DFT results

When RbNaGa2Si2 in P4mm is calculated with PET-OMat-S (machine-learned potential), the C44 is 6.16 GPa, the Poisson's ratio νH in the Hill approximation is 0.247, the polycrystalline longitudinal sound velocity is 2.857 km s⁻¹, the polycrystalline shear wave velocity is 1.657 km s⁻¹ and the Debye characteristic temperature from elastic data is 184.7 K.

When YHfIr2 in P4/mmm is calculated with SevenNet-l3i5 (machine-learned potential), the C44 is 28.40 GPa, the Poisson's ratio νH in the Hill approximation is 0.406, the polycrystalline longitudinal sound velocity is 3.729 km s⁻¹, the polycrystalline shear wave velocity is 1.485 km s⁻¹ and the Debye characteristic temperature from elastic data is 187.1 K.